DFT results

ZrSnPtS6 (space group Cm), two-dimensional (2D) nanosheet, 1L by rVV10 -> mean electron mass 0.96 electron masses